Simulation summary

(001)-oriented polar orthorhombic Hf0.5Zr0.5O2 (space group Pca2_1) between short-circuited titanium-terminated TiN(111) electrodes, 8 cation planes thick, ordered alloy, rock-salt TiN strained to fit the film, abrupt single-domain model, polarization counted from cubic fluorite, with W in place of the metal of the electrode's first plane at its top interface, at the bottom electrode | RPBE on r2SCAN+rVV10 geometries (remark: the same calculation in r2SCAN+rVV10 missed its lab check; includes any change in the interface's bonding) | change in the electron barrier on polarization switching (pointing away from the electrode minus toward it) 0.52 eV
shorted Hf0.5Zr0.5O2-based FeCAP (Pca21 phase, (001) orientation) with Mo(001) electrodes, 8 cation layers thick, ordered alloy, bcc Mo strained to match the film, abrupt interfaces, single domain, polarization referenced to cubic fluorite | TASK on r2SCAN+rVV10 geometries (remark: the same calculation in r2SCAN+rVV10 missed its lab check; the electrode is strained by up to 5.6%; includes any change in the interface's bonding) | change in the electron barrier on polarization switching (pointing away from the electrode minus toward it) -0.48 eV
short-circuited W(110)/Pca2_1-Hf0.5Zr0.5O2(001)/W(110) heterostructure, 8 cation planes thick, ordered alloy, bcc W strained to fit the film, abrupt single-domain model, polarization counted from cubic fluorite, with Nb in place of the metal of the electrode's first plane at its top interface, at the top electrode | TASK on r2SCAN+rVV10 geometries (remark: the same calculation in r2SCAN+rVV10 missed its lab check; includes any change in the interface's bonding) | change in the electron barrier on polarization switching (pointing away from the electrode minus toward it) 0.00 eV